Computed values

According to PBEsol, Li4GeO4 in P-1 (-1% biaxial strain in the (001) plane) has a calculated bandgap of 3.99 eV.
According to LDA, GeBi4Te7 in P-3m1 (remark: doubtful: it includes the strain energy of another functional's geometry) has an E_f of -0.17 eV per atom. In experiments on GeBi4Te7 (P-3m1), the formation enthalpy is -191 kJ/mol.
At the EAM (force field) level, Ni3Fe in C2/m (-0.5% biaxial strain in the (001) plane) shows an elastic strain energy of 0.369 meV atom⁻¹ and a mean in-plane stress σ_∥ (positive = tensile) of -1.122 GPa.
At the PET-MAD-S 1.6 (machine-learned potential) level, SnGe₂TiO₈ in Cmm2 shows a minimum optical phonon frequency ω_min at the Γ point (imaginary modes negative) of 118.7 cm-1.